Relaxed structures from a DFT study of N on Si's site at the coherent twin boundary on (111) in Si (Fd-3m)

They can include metastable forms and reference structures, such as a clean host or a free molecule. Learned potentials proposed many of the starting structures, and made any amorphous part.

A guest at one site (NSi287, net moment 0.9 μB), relaxed in r2SCAN:
288
Lattice="11.5496 -6.6682 0 0 13.3363 0 0 0 37.7546" pbc="T T T"
Si 5.775 -3.331 0.001
Si 9.627 -3.336 0.001
Si 0.001 0.001 -0.001
Si 7.698 0.001 -0.001
Si 9.622 3.332 0.001
Si 0.002 6.667 0.001
Si 3.85 6.667 -0.001
Si 7.697 6.667 0.001
Si 1.924 10.005 0.001
Si 3.85 0.039 0.061
Si 1.958 3.315 0.061
Si 5.741 3.315 0.061
Si 9.623 -3.332 2.355
Si 0.008 0.005 2.354
Si 7.692 0.005 2.354
Si 11.547 0 2.355
Si 3.85 0.058 2.447
Si 1.974 3.305 2.447
Si 5.725 3.305 2.447
Si 9.626 3.336 2.355
Si 3.85 6.659 2.354
Si 7.702 6.669 2.355
Si 1.926 10 2.355
Si 5.773 10 2.355
Si 7.699 -4.445 3.137
Si 1.932 -1.113 3.136
Si 5.767 -1.113 3.136
Si 9.618 -1.107 3.132
Si 0.002 2.23 3.136
Si 7.697 2.23 3.136
Si 1.92 5.551 3.136
Si 5.779 5.551 3.136
Si 9.631 5.561 3.132
Si 0 8.891 3.137
Si 3.85 8.883 3.132
Si 3.85 2.223 3.467
Si 7.699 -4.446 5.487
Si 9.611 -1.104 5.485
Si 1.981 -1.029 5.48
Si 5.718 -1.029 5.481
Si 0.1 2.23 5.48
N 3.85 2.222 5.48
Si 7.6 2.23 5.48
Si 1.968 5.466 5.481
Si 5.731 5.466 5.481
Si 9.638 5.564 5.485
Si 0 8.891 5.487
Si 3.85 8.875 5.485
Si 2.186 1.262 6.155
Si 5.514 1.262 6.155
Si 3.85 4.144 6.155
Si 9.679 -5.541 6.259
Si 7.658 -2.184 6.259
Si 11.545 -2.22 6.256
Si 9.57 1.127 6.259
Si 7.704 4.448 6.256
Si 1.938 7.724 6.259
Si 5.761 7.724 6.259
Si 3.85 11.108 6.256
Si 0.041 11.153 6.259
Si 1.985 1.145 8.533
Si 5.715 1.145 8.533
Si 3.85 4.376 8.533
Si 9.635 -5.552 8.606
Si 3.85 -2.219 8.609
Si 7.689 -2.217 8.606
Si 9.614 1.116 8.606
Si 0.004 4.443 8.609
Si 7.696 4.443 8.609
Si 1.925 7.767 8.606
Si 5.774 7.767 8.606
Si 0.01 11.119 8.606
Si 0.04 0.022 9.342
Si 7.66 0.022 9.342
Si 3.85 6.622 9.342
Si 9.622 -3.327 9.394
Si 3.85 0.006 9.402
Si 11.541 -0.003 9.394
Si 1.93 3.33 9.402
Si 5.769 3.33 9.402
Si 9.627 3.342 9.394
Si 7.708 6.665 9.394
Si 1.931 9.996 9.394
Si 5.769 9.996 9.394
Si 0.019 0.01 11.736
Si 7.681 0.01 11.736
Si 3.85 6.646 11.736
Si 9.622 -3.33 11.77
Si 3.85 0.001 11.776
Si 11.544 -0.001 11.769
Si 1.927 3.332 11.776
Si 5.773 3.332 11.776
Si 9.627 3.338 11.769
Si 7.705 6.668 11.769
Si 1.927 9.997 11.769
Si 5.772 9.997 11.769
Si 9.636 -5.558 12.547
Si 7.694 -2.214 12.547
Si 9.613 1.11 12.547
Si 1.931 7.769 12.547
Si 5.769 7.769 12.547
Si 0.005 11.123 12.547
Si 1.927 1.112 12.565
Si 5.772 1.112 12.565
Si -0.001 4.445 12.56
Si 3.85 4.442 12.565
Si 7.701 4.445 12.56
Si 3.85 11.112 12.56
Si 9.63 -5.559 14.908
Si 3.85 -2.224 14.918
Si 7.698 -2.219 14.908
Si 1.925 1.11 14.922
Si 5.775 1.11 14.921
Si 9.62 1.109 14.908
Si 0 4.445 14.918
Si 3.85 4.445 14.922
Si 7.7 4.445 14.918
Si 1.929 7.775 14.908
Si 5.771 7.775 14.908
Si 0.001 11.118 14.908
Si 7.7 -4.446 15.689
Si 5.775 -1.113 15.706
Si 9.623 -1.111 15.702
Si 0 2.222 15.706
Si 3.85 2.222 15.707
Si 7.7 2.222 15.706
Si 1.924 5.556 15.706
Si 5.775 5.556 15.706
Si 9.626 5.557 15.702
Si 0 8.89 15.689
Si 3.85 8.888 15.702
Si 1.925 12.223 15.706
Si 7.7 -4.446 18.054
Si 5.775 -1.113 18.065
Si 9.624 -1.112 18.062
Si -0.001 2.222 18.065
Si 3.85 2.222 18.067
Si 7.7 2.222 18.065
Si 1.925 5.556 18.065
Si 5.775 5.556 18.065
Si 9.626 5.556 18.062
Si 0 8.89 18.054
Si 3.85 8.889 18.062
Si 1.925 12.223 18.065
Si 9.623 -3.335 18.85
Si 0 -0.001 18.854
Si 3.85 -0.002 18.854
Si 7.7 -0.001 18.854
Si 1.924 3.333 18.854
Si 5.775 3.333 18.854
Si 9.627 3.333 18.85
Si -0.001 6.669 18.85
Si 3.85 6.667 18.854
Si 7.701 6.669 18.85
Si 1.924 10 18.85
Si 5.776 10 18.85
Si 5.775 -3.336 21.212
Si 9.624 -3.335 21.212
Si 0 -0.001 21.214
Si 3.85 -0.001 21.214
Si 7.7 -0.001 21.214
Si 1.925 3.334 21.214
Si 5.775 3.334 21.214
Si 9.626 3.333 21.212
Si 0 6.668 21.212
Si 3.85 6.668 21.214
Si 7.7 6.668 21.212
Si 1.924 10.001 21.212
Si 9.625 -5.557 22.002
Si 7.699 -2.224 22.002
Si 1.925 1.111 22.002
Si 5.775 1.111 22.002
Si 9.625 1.111 22.002
Si -0.001 4.445 22.001
Si 3.85 4.445 22.002
Si 7.701 4.445 22.001
Si 1.925 7.779 22.002
Si 5.775 7.779 22.002
Si 0 11.113 22.002
Si 3.85 11.112 22.001
Si 9.624 -5.557 24.363
Si 3.85 -2.224 24.363
Si 7.7 -2.223 24.363
Si 1.925 1.111 24.363
Si 5.775 1.111 24.363
Si 9.625 1.111 24.363
Si 0 4.445 24.363
Si 3.85 4.445 24.363
Si 7.7 4.445 24.363
Si 1.925 7.779 24.363
Si 5.775 7.779 24.363
Si 0 11.113 24.363
Si 7.7 -4.446 25.152
Si 1.925 -1.112 25.151
Si 5.775 -1.112 25.151
Si 9.624 -1.112 25.151
Si 0 2.222 25.151
Si 3.85 2.222 25.15
Si 7.7 2.222 25.151
Si 1.925 5.557 25.151
Si 5.775 5.557 25.151
Si 9.625 5.556 25.151
Si 0 8.89 25.152
Si 3.85 8.89 25.151
Si 7.7 -4.446 27.51
Si 1.924 -1.111 27.51
Si 5.776 -1.111 27.51
Si 9.625 -1.112 27.51
Si 0 2.222 27.51
Si 3.85 2.222 27.509
Si 7.7 2.222 27.51
Si 1.926 5.557 27.51
Si 5.774 5.557 27.51
Si 9.625 5.557 27.51
Si 0 8.891 27.51
Si 3.85 8.891 27.51
Si 5.774 -3.334 28.301
Si 9.625 -3.334 28.301
Si 3.85 0 28.3
Si 7.701 -0.001 28.305
Si 1.925 3.334 28.3
Si 5.775 3.334 28.3
Si 9.624 3.334 28.301
Si 0 6.667 28.301
Si 3.85 6.669 28.305
Si 7.699 6.667 28.301
Si 1.925 10.003 28.301
Si -0.001 13.336 28.305
Si 5.775 -3.332 30.681
Si 9.626 -3.335 30.681
Si 3.85 0 30.679
Si 7.702 -0.001 30.686
Si 1.925 3.334 30.679
Si 5.774 3.334 30.679
Si 9.623 3.334 30.681
Si 0.001 6.667 30.681
Si 3.85 6.671 30.686
Si 7.698 6.667 30.681
Si 11.547 6.667 30.686
Si 1.925 10.004 30.681
Si 7.7 -4.445 31.469
Si 1.926 -1.11 31.473
Si 5.774 -1.11 31.473
Si 9.629 -1.114 31.478
Si 0.001 2.223 31.473
Si 3.85 2.223 31.469
Si 7.698 2.223 31.473
Si 1.925 5.556 31.473
Si 5.774 5.556 31.473
Si 9.62 5.554 31.478
Si 0 8.891 31.469
Si 3.85 8.897 31.478
Si 7.7 -4.445 33.826
Si 1.925 -1.108 33.832
Si 5.774 -1.108 33.832
Si 9.634 -1.117 33.839
Si 0.002 2.222 33.832
Si 3.85 2.223 33.826
Si 7.697 2.222 33.832
Si 1.927 5.555 33.832
Si 5.772 5.555 33.832
Si 9.615 5.551 33.839
Si 0 8.891 33.826
Si 3.85 8.902 33.839
Si 3.85 -2.208 34.637
Si 7.701 -2.222 34.613
Si 1.928 1.114 34.62
Si 5.771 1.114 34.62
Si 9.625 1.11 34.613
Si 0.012 4.438 34.637
Si 3.85 4.442 34.62
Si 7.687 4.438 34.637
Si 11.548 4.446 34.613
Si 1.925 7.781 34.613
Si 5.774 7.781 34.613
Si 9.624 7.779 34.613
Si 3.85 -2.196 37.006
Si 7.702 -2.222 36.969
Si 1.93 1.115 36.982
Si 5.769 1.115 36.982
Si 9.625 1.109 36.969
Si 0.023 4.432 37.006
Si 3.85 4.44 36.982
Si 7.677 4.433 37.006
Si 11.547 4.446 36.969
Si 1.926 7.782 36.969
Si 5.773 7.782 36.969
Si 9.624 7.777 36.969

A guest at one site (NSi287, net moment 0.9 μB), relaxed in r2SCAN:
288
Lattice="11.5496 -6.6682 0 0 13.3363 0 0 0 37.7546" pbc="T T T"
Si 5.774 -3.323 0.003
Si 9.635 -3.34 0.003
Si 0.004 0.001 -0.001
Si 7.696 0.001 -0.001
Si 9.615 3.328 0.003
Si 0.009 6.661 0.003
Si 3.85 6.663 -0.001
Si 7.69 6.661 0.003
Si 1.926 10.013 0.003
Si 3.85 0.069 0.079
Si 1.985 3.299 0.079
Si 5.715 3.299 0.079
Si 9.679 -3.35 2.352
Si 5.761 -3.28 2.352
Si 7.705 -0.003 2.354
Si 9.57 3.318 2.352
Si 0.041 6.628 2.352
Si 7.659 6.628 2.352
Si 3.85 6.674 2.354
Si 11.545 6.665 2.354
Si 1.939 10.057 2.352
Si 3.85 0.301 2.459
Si 2.186 3.183 2.459
Si 5.514 3.183 2.459
Si 7.7 -4.446 3.125
Si 9.638 -1.12 3.128
Si 1.968 -1.021 3.132
Si 5.732 -1.022 3.132
Si 0.1 2.214 3.132
N 3.85 2.222 3.135
Si 7.6 2.214 3.132
Si 1.982 5.474 3.132
Si 5.718 5.474 3.132
Si 9.611 5.549 3.128
Si 0 8.89 3.125
Si 3.85 8.906 3.128
Si 3.85 2.222 5.146
Si 7.7 -4.446 5.476
Si 1.92 -1.106 5.476
Si 5.78 -1.106 5.476
Si 9.631 -1.115 5.481
Si 0.002 2.215 5.476
Si 7.698 2.215 5.476
Si 1.932 5.558 5.476
Si 5.768 5.558 5.476
Si 9.618 5.553 5.481
Si 0 8.891 5.476
Si 3.85 8.898 5.481
Si 1.974 1.139 6.165
Si 5.726 1.139 6.165
Si 3.85 4.389 6.165
Si 3.85 -2.214 6.257
Si 7.702 -2.223 6.257
Si 9.626 1.109 6.257
Si 0.008 4.441 6.257
Si 7.692 4.441 6.257
Si 11.547 4.445 6.257
Si 1.926 7.782 6.257
Si 5.774 7.782 6.257
Si 9.623 7.777 6.257
Si 1.958 1.13 8.55
Si 5.742 1.13 8.55
Si 3.85 4.407 8.55
Si 9.627 -5.555 8.609
Si 3.85 -2.221 8.609
Si 7.697 -2.222 8.609
Si 9.623 1.113 8.609
Si 0.002 4.444 8.609
Si 7.698 4.444 8.609
Si 1.924 7.776 8.609
Si 5.776 7.776 8.609
Si 0.003 11.114 8.609
Si 9.625 -3.331 9.398
Si 0.023 0.013 9.362
Si 3.85 0.006 9.386
Si 7.677 0.013 9.362
Si 11.547 -0.001 9.398
Si 1.93 3.331 9.386
Si 5.77 3.331 9.386
Si 9.625 3.337 9.398
Si 3.85 6.642 9.362
Si 7.703 6.667 9.398
Si 1.928 10 9.398
Si 5.772 10 9.398
Si 0.011 0.006 11.75
Si 7.689 0.006 11.75
Si 3.85 6.656 11.75
Si 9.624 -3.332 11.773
Si 3.85 0.004 11.765
Si 11.548 0 11.773
Si 1.928 3.332 11.765
Si 5.772 3.332 11.765
Si 9.626 3.336 11.773
Si 7.702 6.668 11.773
Si 1.926 10.001 11.773
Si 5.774 10.001 11.773
Si 9.631 -5.558 12.555
Si 3.85 -2.22 12.56
Si 7.697 -2.216 12.555
Si 1.927 1.113 12.56
Si 5.773 1.113 12.56
Si 9.618 1.11 12.555
Si 0.002 4.444 12.56
Si 3.85 4.443 12.56
Si 7.697 4.444 12.56
Si 1.929 7.774 12.555
Si 5.77 7.774 12.555
Si 0.002 11.12 12.555
Si 9.628 -5.558 14.914
Si 3.85 -2.221 14.918
Si 7.699 -2.219 14.914
Si 1.925 1.112 14.919
Si 5.774 1.112 14.919
Si 9.622 1.11 14.914
Si 0.001 4.445 14.918
Si 3.85 4.445 14.919
Si 7.698 4.445 14.918
Si 1.928 7.778 14.914
Si 5.772 7.778 14.914
Si 0 11.117 14.914
Si 7.7 -4.445 15.697
Si 1.925 -1.111 15.707
Si 5.775 -1.111 15.707
Si 9.625 -1.111 15.705
Si 0 2.222 15.707
Si 3.85 2.223 15.707
Si 7.699 2.222 15.707
Si 1.925 5.557 15.707
Si 5.774 5.557 15.707
Si 9.624 5.557 15.705
Si 0 8.891 15.697
Si 3.85 8.892 15.705
Si 7.7 -4.445 18.061
Si 1.925 -1.111 18.067
Si 5.775 -1.111 18.067
Si 9.625 -1.111 18.065
Si 0 2.223 18.067
Si 3.85 2.223 18.067
Si 7.7 2.223 18.067
Si 1.925 5.557 18.067
Si 5.774 5.557 18.067
Si 9.624 5.557 18.065
Si 0 8.891 18.061
Si 3.85 8.891 18.065
Si 5.775 -3.334 18.854
Si 9.624 -3.334 18.854
Si -0.001 0 18.855
Si 3.85 0 18.856
Si 7.7 0 18.855
Si 1.925 3.334 18.856
Si 5.775 3.334 18.856
Si 9.625 3.334 18.854
Si 0 6.669 18.854
Si 3.85 6.669 18.855
Si 7.7 6.669 18.854
Si 1.924 10.002 18.854
Si 5.775 -3.334 21.215
Si 9.624 -3.334 21.215
Si 0 0 21.216
Si 3.85 0 21.216
Si 7.7 0 21.216
Si 1.925 3.334 21.216
Si 5.775 3.334 21.216
Si 9.625 3.334 21.215
Si 0 6.669 21.215
Si 3.85 6.669 21.216
Si 7.7 6.669 21.215
Si 1.924 10.002 21.215
Si 9.624 -5.557 22.004
Si 3.85 -2.223 22.005
Si 7.699 -2.223 22.004
Si 1.924 1.111 22.005
Si 5.775 1.111 22.005
Si 9.625 1.112 22.004
Si -0.001 4.446 22.005
Si 3.85 4.446 22.005
Si 7.7 4.446 22.005
Si 1.924 7.78 22.004
Si 5.775 7.78 22.004
Si 0 11.114 22.004
Si 9.624 -5.557 24.365
Si 3.85 -2.223 24.366
Si 7.7 -2.223 24.365
Si 1.924 1.111 24.365
Si 5.775 1.111 24.365
Si 9.625 1.111 24.365
Si 0 4.445 24.366
Si 3.85 4.446 24.365
Si 7.699 4.445 24.366
Si 1.925 7.78 24.365
Si 5.775 7.78 24.365
Si 0 11.113 24.365
Si 7.699 -4.445 25.154
Si 1.924 -1.111 25.154
Si 5.775 -1.111 25.154
Si 9.624 -1.111 25.153
Si -0.001 2.222 25.154
Si 3.85 2.223 25.153
Si 7.7 2.222 25.154
Si 1.925 5.557 25.154
Si 5.774 5.557 25.154
Si 9.625 5.557 25.153
Si 0 8.891 25.154
Si 3.85 8.891 25.153
Si 7.699 -4.446 27.512
Si 1.923 -1.111 27.513
Si 5.776 -1.111 27.513
Si 9.624 -1.112 27.512
Si -0.001 2.221 27.513
Si 3.85 2.223 27.511
Si 7.7 2.221 27.513
Si 1.926 5.558 27.513
Si 5.774 5.558 27.513
Si 9.624 5.557 27.512
Si 0 8.891 27.512
Si 3.85 8.891 27.512
Si 5.774 -3.334 28.303
Si 9.625 -3.334 28.303
Si 3.85 -0.001 28.302
Si 7.701 -0.001 28.309
Si 1.924 3.334 28.302
Si 5.775 3.334 28.302
Si 9.624 3.334 28.303
Si 0 6.668 28.303
Si 3.85 6.67 28.309
Si 7.7 6.668 28.303
Si 11.547 6.667 28.309
Si 1.925 10.002 28.303
Si 5.775 -3.334 30.682
Si 9.625 -3.335 30.682
Si 3.85 -0.001 30.68
Si 7.704 -0.003 30.691
Si 1.924 3.334 30.68
Si 5.775 3.334 30.68
Si 9.624 3.333 30.682
Si 0.001 6.667 30.682
Si 3.85 6.673 30.691
Si 7.699 6.667 30.682
Si 11.545 6.665 30.691
Si 1.925 10.003 30.682
Si 7.7 -4.446 31.472
Si 1.925 -1.112 31.475
Si 5.774 -1.112 31.475
Si 9.632 -1.116 31.485
Si 0 2.223 31.475
Si 3.85 2.222 31.467
Si 7.7 2.223 31.475
Si 1.924 5.556 31.475
Si 5.775 5.556 31.475
Si 9.617 5.552 31.485
Si 0 8.89 31.472
Si 3.85 8.9 31.485
Si 7.7 -4.446 33.829
Si 1.924 -1.111 33.833
Si 5.776 -1.111 33.833
Si 9.641 -1.121 33.848
Si 0 2.22 33.833
Si 3.85 2.222 33.822
Si 7.699 2.22 33.833
Si 9.608 5.547 33.848
Si 1.926 5.557 33.833
Si 5.773 5.557 33.833
Si 0 8.89 33.829
Si 3.85 8.909 33.848
Si 3.85 -2.198 34.65
Si 7.704 -2.224 34.616
Si 1.927 1.112 34.611
Si 5.773 1.112 34.611
Si 9.627 1.107 34.616
Si 0.022 4.432 34.65
Si 3.85 4.443 34.611
Si 7.677 4.432 34.65
Si 11.545 4.444 34.616
Si 1.927 7.783 34.616
Si 5.773 7.783 34.616
Si 9.622 7.775 34.616
Si 3.85 -2.178 37.026
Si 7.707 -2.222 36.973
Si 1.931 1.114 36.967
Si 5.769 1.114 36.967
Si 9.627 1.104 36.973
Si 0.04 4.422 37.026
Si 3.85 4.438 36.967
Si 7.66 4.422 37.026
Si 11.543 4.446 36.973
Si 1.929 7.784 36.973
Si 5.77 7.784 36.973
Si 9.622 7.772 36.973

A guest at one site (NSi287, net moment 0.9 μB), relaxed in r2SCAN:
288
Lattice="11.5496 -6.6682 0 0 13.3363 0 0 0 37.7546" pbc="T T T"
Si 0 0.001 2.002
Si 5.781 -3.337 2.338
Si 9.632 -3.331 2.333
Si 3.848 -0.006 2.333
Si 7.7 0.001 2.333
Si 1.918 3.337 2.333
Si 5.768 3.331 2.338
Si 9.619 3.34 2.333
Si 0 6.677 2.338
Si 3.85 6.669 2.333
Si 7.702 6.662 2.333
Si 1.93 10.008 2.333
Si 1.875 -1.082 3.022
Si 0 2.167 3.022
Si 9.674 5.586 3.022
Si 7.708 -4.449 3.115
Si 5.776 -1.113 3.115
Si 9.626 -1.108 3.115
Si 3.842 2.219 3.115
Si 7.697 2.223 3.115
Si 1.924 5.56 3.115
Si 5.773 5.555 3.115
Si 0 8.901 3.115
Si 3.852 8.891 3.115
Si 1.892 -1.092 5.408
Si 0 2.185 5.408
Si 9.658 5.577 5.408
Si 7.701 -4.446 5.47
Si 5.772 -1.109 5.468
Si 9.624 -1.114 5.468
Si 3.848 2.222 5.47
Si 7.702 2.224 5.468
Si 1.925 5.555 5.468
Si 5.777 5.559 5.468
Si 0 8.893 5.47
Si 3.847 8.892 5.468
Si 9.63 -5.559 6.241
Si 3.827 -2.209 6.218
Si 1.919 1.109 6.241
Si 0 4.42 6.218
Si 7.722 4.459 6.218
Si 0 11.12 6.241
Si 7.697 -2.223 6.254
Si 5.775 1.114 6.254
Si 9.626 1.11 6.254
Si 3.852 4.445 6.254
Si 1.923 7.778 6.254
Si 5.774 7.782 6.254
Si 9.628 -5.559 8.601
Si 3.837 -2.215 8.585
Si 7.698 -2.223 8.608
Si 1.921 1.11 8.601
Si 5.775 1.113 8.608
Si 9.625 1.111 8.608
Si 0 4.431 8.585
Si 3.851 4.446 8.608
Si 7.712 4.453 8.585
Si 1.924 7.779 8.608
Si 5.774 7.781 8.608
Si 0 11.118 8.601
Si 5.765 -3.328 9.386
Si 9.625 -3.337 9.393
Si 0 0 9.399
Si 3.847 0.002 9.393
Si 7.7 0 9.399
Si 1.925 3.331 9.393
Si 5.784 3.34 9.386
Si 9.627 3.336 9.393
Si 0 6.657 9.386
Si 3.85 6.668 9.399
Si 7.702 6.67 9.393
Si 1.922 10.004 9.393
Si 5.77 -3.332 11.768
Si 9.625 -3.335 11.772
Si 0 0 11.777
Si 3.849 0 11.772
Si 7.7 0 11.776
Si 1.924 3.333 11.772
Si 5.779 3.337 11.768
Si 9.625 3.335 11.772
Si 0 6.663 11.768
Si 3.85 6.668 11.776
Si 7.701 6.668 11.772
Si 1.924 10.003 11.772
Si 9.624 -5.557 12.566
Si 3.848 -2.222 12.566
Si 7.698 -2.224 12.563
Si 1.925 1.112 12.566
Si 5.774 1.113 12.563
Si 9.627 1.111 12.563
Si 0 4.444 12.566
Si 3.851 4.444 12.563
Si 7.701 4.446 12.566
Si 1.923 7.779 12.563
Si 5.775 7.781 12.563
Si 0 11.113 12.566
Si 9.625 -5.557 14.925
Si 3.85 -2.223 14.924
Si 7.699 -2.224 14.922
Si 1.925 1.111 14.925
Si 5.774 1.112 14.922
Si 9.626 1.111 14.922
Si 0 4.445 14.924
Si 3.851 4.444 14.922
Si 7.7 4.445 14.924
Si 1.924 7.779 14.922
Si 5.775 7.78 14.922
Si 0 11.113 14.925
Si 7.7 -4.446 15.712
Si 1.925 -1.112 15.713
Si 5.775 -1.111 15.711
Si 9.624 -1.112 15.711
Si 0 2.222 15.713
Si 3.85 2.223 15.712
Si 7.7 2.222 15.711
Si 1.926 5.556 15.711
Si 5.775 5.557 15.711
Si 9.625 5.557 15.713
Si 0 8.89 15.712
Si 3.85 8.89 15.711
Si 7.7 -4.446 18.073
Si 1.925 -1.112 18.073
Si 5.775 -1.112 18.072
Si 9.625 -1.112 18.072
Si 0 2.223 18.073
Si 3.85 2.222 18.073
Si 7.7 2.222 18.072
Si 1.925 5.557 18.072
Si 5.775 5.557 18.072
Si 9.625 5.556 18.073
Si 0 8.89 18.073
Si 3.85 8.89 18.072
Si 5.775 -3.334 18.861
Si 9.625 -3.334 18.861
Si 0 0 18.862
Si 3.851 0 18.861
Si 7.7 0 18.861
Si 1.925 3.334 18.861
Si 5.775 3.334 18.861
Si 9.625 3.333 18.861
Si 0 6.668 18.861
Si 3.85 6.668 18.861
Si 7.7 6.668 18.861
Si 1.926 10.002 18.861
Si 5.776 -3.335 21.223
Si 9.625 -3.334 21.222
Si 0.001 0 21.222
Si 3.851 0 21.222
Si 7.7 0 21.222
Si 1.926 3.334 21.222
Si 5.775 3.333 21.223
Si 9.625 3.333 21.222
Si 0.001 6.668 21.223
Si 3.85 6.668 21.222
Si 7.7 6.668 21.222
Si 1.926 10.002 21.222
Si 9.625 -5.557 22.01
Si 3.851 -2.223 22.011
Si 7.701 -2.223 22.012
Si 1.926 1.111 22.01
Si 5.776 1.11 22.012
Si 9.625 1.111 22.012
Si 0.001 4.446 22.011
Si 3.85 4.446 22.012
Si 7.7 4.445 22.011
Si 1.926 7.779 22.012
Si 5.775 7.779 22.012
Si 0.001 11.113 22.01
Si 9.625 -5.557 24.371
Si 3.851 -2.223 24.371
Si 7.701 -2.222 24.373
Si 1.925 1.111 24.371
Si 5.775 1.11 24.373
Si 9.624 1.112 24.373
Si 0.001 4.446 24.371
Si 3.85 4.446 24.373
Si 7.699 4.445 24.371
Si 1.927 7.78 24.373
Si 5.775 7.778 24.373
Si 0.001 11.113 24.371
Si 7.701 -4.446 25.159
Si 1.926 -1.112 25.158
Si 5.775 -1.113 25.163
Si 9.627 -1.111 25.163
Si 0.001 2.223 25.158
Si 3.85 2.222 25.159
Si 7.699 2.223 25.163
Si 1.924 5.557 25.163
Si 5.775 5.555 25.163
Si 9.624 5.556 25.158
Si 0.001 8.891 25.159
Si 3.852 8.892 25.163
Si 7.702 -4.446 27.517
Si 1.927 -1.112 27.516
Si 5.776 -1.115 27.522
Si 9.628 -1.109 27.522
Si 0.001 2.224 27.516
Si 3.849 2.222 27.517
Si 7.697 2.224 27.522
Si 1.923 5.559 27.522
Si 5.775 5.553 27.522
Si 9.624 5.556 27.516
Si 0.001 8.893 27.517
Si 3.854 8.892 27.522
Si 5.782 -3.338 28.32
Si 9.625 -3.334 28.31
Si 0.001 0 28.301
Si 3.85 0 28.31
Si 7.7 0 28.308
Si 1.926 3.334 28.31
Si 5.769 3.33 28.32
Si 9.625 3.334 28.31
Si 0.001 6.676 28.32
Si 3.851 6.668 28.308
Si 7.7 6.668 28.31
Si 1.925 10.002 28.31
Si 5.792 -3.343 30.704
Si 9.628 -3.333 30.689
Si 0.001 0 30.677
Si 3.85 -0.002 30.689
Si 7.7 0 30.686
Si 1.923 3.335 30.689
Si 5.759 3.325 30.704
Si 9.623 3.336 30.689
Si 0.001 6.687 30.704
Si 3.85 6.669 30.686
Si 7.701 6.666 30.689
Si 1.927 10.004 30.689
Si 7.723 -4.458 31.508
Si 1.923 -1.11 31.471
Si 5.778 -1.115 31.476
Si 9.627 -1.107 31.476
Si 0.001 2.221 31.471
Si 3.828 2.21 31.508
Si 7.696 2.223 31.476
Si 1.924 5.561 31.476
Si 5.773 5.553 31.476
Si 9.627 5.558 31.471
Si 0.001 8.917 31.508
Si 3.855 8.891 31.476
Si 1.919 -1.107 33.825
Si 5.778 -1.117 33.831
Si 9.63 -1.105 33.831
Si 0 2.216 33.825
Si 7.693 2.224 33.831
Si 1.921 5.563 33.831
Si 5.773 5.551 33.831
Si 9.631 5.561 33.825
Si 3.857 8.893 33.831
Si 7.74 -4.468 33.883
Si 3.811 2.201 33.883
Si 0 8.937 33.883
Si 3.846 -2.22 34.611
Si 7.71 -2.228 34.615
Si 5.765 1.107 34.615
Si 9.626 1.123 34.615
Si 0 4.442 34.611
Si 3.841 4.44 34.615
Si 7.704 4.448 34.611
Si 1.924 7.792 34.615
Si 5.785 7.775 34.615
Si 9.685 -5.591 34.691
Si 1.866 1.078 34.69
Si 0 11.183 34.691
Si 7.741 -2.261 36.964
Si 3.855 -2.225 36.966
Si 5.721 1.097 36.964
Si 9.639 1.167 36.964
Si 3.809 4.407 36.964
Si 7.695 4.443 36.966
Si 0 4.452 36.966
Si 1.911 7.835 36.964
Si 5.829 7.765 36.964
Si 9.885 -5.706 37.07
Si 1.664 0.962 37.07
Si 0 11.416 37.07
Si 9.682 -3.415 37.743
Si 5.788 -3.341 37.74
N 0 0.001 37.745
Si 3.75 -0.007 37.743
Si 7.7 0.001 37.737
Si 1.868 3.253 37.743
Si 5.761 3.327 37.74
Si 9.668 3.425 37.743
Si 0 6.685 37.74
Si 3.85 6.669 37.737
Si 7.799 6.661 37.743
Si 1.882 10.093 37.743
